Simulation summary

NaBa3RuO6 in R-3c by r²SCAN+rVV10 (remark: not the ground state) → maximum atom-resolved spin moment 1.764 μ_B
(110)-oriented CrTiZrN3 surface in I4mm, no. 107, 8.7 Å film by HSE12 → maximum atom-resolved spin moment 3.190 μ_B
(110)-oriented TaRu3Al2 surface in P4/mmm, no. 123, 6.5 Å film by r²SCAN+SOC → surface formation energy 2.66 J/m²
(0001)-oriented CaIrO3 surface in R-3, no. 148, 4.8 Å film by DFT-PBEsol → surface formation energy 0.82 J/m²
GaAl2B2P2N3 in Cm, no. 8 by DFT-PBEsol → mean atomic volume 11.3 Å³ per atom
MoCr, slab cut parallel to the (110) plane, about 10 Å thick, with Fe for the outermost Cr by v2-sregTM → density of states N(E) averaged over approximately EF ± 0.2 eV 0.931 states/eV per atom, spin polarization P close to the Fermi level 6.48 %
(001)-oriented TlCdBr3 surface in Pnma, no. 62, 7.6 Å film by PET-OMAD-S (machine-learned potential) → surface formation energy 0.11 J/m²
WSiO4 in I-4m2, no. 119 by rev-vdW-DF2 (remark: doubtful: it includes the strain energy of another functional's geometry) → ΔH_mix relative to WO2 (I41/amd) and SiO2 (I41/amd) 249.0 meV/atom
chalcopyrite CdSiAs2 in I-42d, no. 122, Pd atom occupying a Si lattice site (Pd_Si), 1 in 8 by DFT (LDA) (remark: doubtful: it includes the strain energy of another functional's geometry) → substitution energy E_sub 1.38 eV
TiMoS2Te2 in P-6m2, no. 187, neutral Te on the Ti site (Te_Ti), 24-atom cell, from the pure elements by rev-vdW-DF2 → defect formation energy 4.45 eV
AuAl in I4/mcm, no. 140 by HSE03+SOC → theoretical energy gap 0.00 eV; vs measured: AuAl (phase not stated): band gap 0 eV (metallic, no gap)
β-NiAl, Ru atom occupying a Ni lattice site (Ru_Ni), 1 in 16 by PBEsol+SOC → density of states N(E) averaged over approximately EF ± 0.4 eV 0.448 states/eV per atom
chalcopyrite AgAlSe2 in I-42d, V substituting for Ag, 10% V by PBEsol+DMFT → largest persistent d-electron local moment in the paramagnet 3.814 μ_B, largest equal-time local magnetic moment of any d shell 3.871 μ_B
ScIn3GaN5 in R3m, (11-20) surface, 3.4 Å film by DFT (r2SCAN) → CBM depth below vacuum 3.36 eV
(10-10)-oriented Zr3NiCu2Al3 surface in P-62m, no. 189, 22.5 Å film by DFT (LDA) (remark: doubtful: it includes the strain energy of another functional's geometry) → surface formation energy 2.26 J/m²
Cu5AuSn2 in Amm2, no. 38 by MS2 (remark: doubtful: it includes the strain energy of another functional's geometry) → formation energy per atom -0.05 eV atom⁻¹